Calculated properties

Formula; Space group; Theory; Result
YScO2(O2); No. 8; DFT (r2SCAN); "average Bader volume of Y 11.9 Å3; average Bader volume of Sc 8.8 Å3; average Bader volume of O 12.4 Å3"
Mg2AgZn3 intermetallic; No. 69; DFT (r2SCAN); "interband ε_2 at 3 eV 8.6; interband ε_2 at 5 eV 1.6"
La3Mg2Ag; Cmmm; DFT (r2SCAN); "principal EFG component V_zz at the Mg site -0.06 ×10²¹ V/m²; asymmetry parameter of the electric field gradient at Mg 0.74; absolute value of the nuclear quadrupole coupling constant of magnesium 0.266 MHz; highest pure quadrupole resonance frequency of magnesium 0.073 MHz; principal EFG component V_zz at the Ag site -4.67 ×10²¹ V/m²; asymmetry parameter of the electric field gradient at Ag 0.09"
Sc3MgPd2 intermetallic; No. 123; DFT (r2SCAN); "interband ε_2 at 3 eV 5.9; interband ε_2 at 5 eV 10"